CCSD(T)//ωB97X-D3(BJ) predicts that the gas-phase dissociative electron attachment e⁻ + SnS2 → SnS⁻ + S (remark: not checked against measurements) has a thermochemical threshold energy at 0 K of 1.36 eV. ωB97M-V//ωB97X-D3(BJ) gives the gas-phase dissociative ionization e⁻ + IrCl2Br → IrCl2⁺ + Br + 2 e⁻ (remark: not checked against measurements) a thermochemical threshold energy at 0 K of 11.88 eV. B2GP-PLYP-D3(BJ)//ωB97X-D3(BJ) gives the SF3⁺ + O + 2e⁻ channel in electron ionization of gaseous SOF3 (remark: not checked against measurements) a thermochemical threshold energy at 0 K of 12.26 eV. PBE0-D3(BJ)//ωB97X-D3(BJ) gives the formation of the weakly bound complex SnH2⁺ plus free NH2 and 2 outgoing electrons by electron impact on gas-phase SnH2(NH2) (remark: not checked against measurements) a thermochemical threshold energy at 0 K of 9.86 eV. PBE0-D3(BJ)//ωB97X-D3(BJ) predicts that the gas-phase dissociative electron attachment e⁻ + GeCl(NH2)3 → GeCl(NH2)2 + NH2⁻ (remark: not checked against measurements) has a thermochemical threshold energy at 0 K of 3.02 eV. B2GP-PLYP-D3(BJ)//ωB97X-D3(BJ) gives the gas-phase dissociative ionization e⁻ + PGMEA → CH3OCH2CH(CH3)OCO + CH3⁺ + 2 e⁻ (parent molecule: 1-methoxy-2-propyl acetate) (remark: this method's mean absolute error is over its lab check's limit) a thermochemical threshold energy at 0 K of 13.67 eV. ωB97M-V//ωB97X-D3(BJ) predicts that the gas-phase dissociative ionization e⁻ + iPr-fmd → CH3CHNCHNCH(CH3)2 + CH3⁺ + 2 e⁻ (parent molecule: the neutral radical of the N,N'-diisopropylformamidinato ligand) (remark: not checked against measurements) has a thermochemical threshold energy at 0 K of 10.84 eV. CCSD(T)//ωB97X-D3(BJ) predicts that the gas-phase dissociative electron attachment e⁻ + SiCl2(NEtMe) → SiCl(NEtMe) + Cl⁻ (remark: not checked against measurements) has a thermochemical threshold energy at 0 K of -0.91 eV. r²SCAN-D4//ωB97X-D3(BJ) predicts that the gas-phase dissociative ionization e⁻ + TiCl2(OtBu) → TiCl(OtBu) + Cl⁺ + 2 e⁻ (remark: not checked against measurements) has a thermochemical threshold energy at 0 K of 17.94 eV. r²SCAN-D4//ωB97X-D3(BJ) gives e + RhCl → Rh+ + Cl- + e (ion-pair production, gas phase) (remark: not checked against measurements; an atom's spin-orbit lowering may be too small) a thermochemical threshold energy at 0 K of 7.71 eV. r²SCAN-D4//ωB97X-D3(BJ) gives the gas-phase dissociative electron attachment e⁻ + isoprene → CH3C(CH2)CHCH + H⁻ (parent molecule: 2-methyl-1,3-butadiene) (remark: not checked against measurements) a thermochemical threshold energy at 0 K of 3.82 eV. CCSD(T)//ωB97X-D3(BJ) gives the dissociative (e,2e) ionization of gas-phase B(OH)2 to OH⁺ and neutral B(OH) (remark: not checked against measurements) a thermochemical threshold energy at 0 K of 17.02 eV. ωB97M-V//ωB97X-D3(BJ) gives the reaction ZrHCl(g) + e⁻ → ZrCl⁺(g) + H⁻(g) + e⁻ (remark: not checked against measurements) a thermochemical threshold energy at 0 K of 8.89 eV. r²SCAN-D4//ωB97X-D3(BJ) predicts that the gas-phase dissociative ionization e⁻ + SiH(OMe) → Si(OMe) + H⁺ + 2 e⁻ (remark: not checked against measurements) has a thermochemical threshold energy at 0 K of 16.64 eV. ωB97M-V//ωB97X-D3(BJ) gives the gas-phase dissociative electron attachment e⁻ + GaMe(OSiH3) → Ga(OSiH3) + CH3⁻ (remark: not checked against measurements) a thermochemical threshold energy at 0 K of 0.69 eV. ωB97M-V//ωB97X-D3(BJ) predicts that the gas-phase dissociative electron attachment e⁻ + HfCpBr → HfCp + Br⁻ (remark: not checked against measurements; a ground state's spin is unsure; spin-contaminated) has a thermochemical threshold energy at 0 K of 1.52 eV. r²SCAN-D4//ωB97X-D3(BJ) gives the gas-phase dissociative electron attachment e⁻ + H2NO → NH2⁻ + O (remark: not checked against measurements) a thermochemical threshold energy at 0 K of 3.39 eV. r²SCAN-D4//ωB97X-D3(BJ) predicts that the gas-phase dissociative ionization e⁻ + SiMe2(iBu) → SiMe(iBu)⁺ + CH3 + 2 e⁻ (remark: not checked against measurements) has a thermochemical threshold energy at 0 K of 9.87 eV. B2GP-PLYP-D3(BJ)//ωB97X-D3(BJ) gives the gas-phase dissociative electron attachment e⁻ + FeCl2(CO)2 → FeCl(CO)2 + Cl⁻ (remark: not checked against measurements; a ground state's spin is unsure; spin-contaminated) a thermochemical threshold energy at 0 K of -0.12 eV. r²SCAN-D4//ωB97X-D3(BJ) gives the gas-phase dissociative ionization e⁻ + SnFI2 → SnFI + I⁺ + 2 e⁻ (remark: not checked against measurements) a thermochemical threshold energy at 0 K of 11.40 eV. ωB97M-V//ωB97X-D3(BJ) gives the gas-phase dissociative ionization e⁻ + PdCp → Pd⁺ + Cp + 2 e⁻ (remark: not checked against measurements; a structure keeps a stray imaginary mode) a thermochemical threshold energy at 0 K of 10.00 eV. B2GP-PLYP-D3(BJ)//ωB97X-D3(BJ) predicts that the gas-phase ion-pair formation e⁻ + Ir(C4H6) → Ir⁻ + 1,3-C4H6⁺ + e⁻ (ligand: butadiene) (remark: not checked against measurements) has a thermochemical threshold energy at 0 K of 9.67 eV. CCSD(T)//ωB97X-D3(BJ) gives the gas-phase dissociative ionization e⁻ + InMe(AsH3) → InMe + AsH3⁺ + 2 e⁻ (remark: not checked against measurements) a thermochemical threshold energy at 0 K of 9.79 eV. PBE0-D3(BJ)//ωB97X-D3(BJ) gives the appearance of F⁺ from gaseous TiHF under electron impact (co-products: TiH + 2 e⁻) (remark: not checked against measurements) a thermochemical threshold energy at 0 K of 23.59 eV.